Simulation summary

rev-vdW-DF2 predicts that the dissociation of adsorbed BH3 into adsorbed BH2 and H on Cl-precovered Mo(110) (5.3 Cl atoms per nm²) (1.12 nm² of surface per periodic cell) (remark: this method missed its lab check on clean surfaces' barriers; the layer rearranges into a higher form than its reference, and a lower one may exist) has a reverse activation barrier from the separately adsorbed products of 0.57 eV.